DFT results

Formula, Symmetry, Case, Theory, Volume [Å³/atom]
Nb3TaSe6, "Pm, monoclinic", -, PBE, 20.6
CSi3, "R-3m, rhombohedral", -, revTPSS, 15.2
CuKH2S2, "P-4m2, tetragonal", external pressure of 8 GPa, PET-OMat-S (machine-learned potential), 14.5
W2Nb2S7Se, Pm, -, PBE+D3(BJ), 18.3